Simulation summary

When Br trapped at a vacancy of W in WC in P6̄m2, #187 is calculated with RPBE on rescaled r2SCAN geometries (remark: not checked against measurements; the small cell strains the interstitial, raising its energy), the common logarithm of the vacancy content per matrix atom that puts half of the Br in Br–vacancy complexes at 100 °C is -103.6, the common logarithm of the vacancy content per matrix atom that puts half of the Br in Br–vacancy complexes at 400 °C is -57.8 and the common logarithm of the vacancy content per matrix atom that puts half of the Br in Br–vacancy complexes at 800 °C is -36.6.
When Br trapped at a vacancy of Ti in Ti₂N in P4₂/mnm, #136 is calculated with RPBE on rescaled r2SCAN geometries (remark: not checked against measurements), the common logarithm of the vacancy content per matrix atom that puts half of the Br in Br–vacancy complexes at 100 °C is -45.8, the common logarithm of the vacancy content per matrix atom that puts half of the Br in Br–vacancy complexes at 400 °C is -25.5 and the common logarithm of the vacancy content per matrix atom that puts half of the Br in Br–vacancy complexes at 800 °C is -16.0.
We ran r2SCAN meta-GGA on Br trapped at a vacancy of Al in Al₂Au in Fm3̄m, #225 (remark: not checked against measurements; the lowest interstitial has a host atom off its site, which may take a high barrier to reach; in the undisturbed crystal it would dissolve less, bind to vacancies much more strongly and perhaps move faster) and found that its common logarithm of the vacancy content per matrix atom that puts half of the Br in Br–vacancy complexes at 100 °C is -34.0, its common logarithm of the vacancy content per matrix atom that puts half of the Br in Br–vacancy complexes at 400 °C is -18.7 and its common logarithm of the vacancy content per matrix atom that puts half of the Br in Br–vacancy complexes at 800 °C is -11.6.
When Br trapped at a vacancy of Si in TiSi in Pnma is calculated with r2SCAN+rVV10 on rescaled r2SCAN geometries (remark: not checked against measurements; the lowest interstitial has a host atom off its site, which may take a high barrier to reach; in the undisturbed crystal it would dissolve less, bind to vacancies more strongly and perhaps move faster; the small cell strains the interstitial, raising its energy), the common logarithm of the vacancy content per matrix atom that puts half of the Br in Br–vacancy complexes at 100 °C is -88.5, the common logarithm of the vacancy content per matrix atom that puts half of the Br in Br–vacancy complexes at 400 °C is -49.0 and the common logarithm of the vacancy content per matrix atom that puts half of the Br in Br–vacancy complexes at 800 °C is -30.7.
We ran r2SCAN meta-GGA on Br trapped at a vacancy of Ru in AlRu in Pm3̄m, #221 (remark: not checked against measurements; the small cell strains the interstitial, raising its energy) and found that its common logarithm of the vacancy content per matrix atom that puts half of the Br in Br–vacancy complexes at 100 °C is -71.6, its common logarithm of the vacancy content per matrix atom that puts half of the Br in Br–vacancy complexes at 400 °C is -40.2 and its common logarithm of the vacancy content per matrix atom that puts half of the Br in Br–vacancy complexes at 800 °C is -25.7.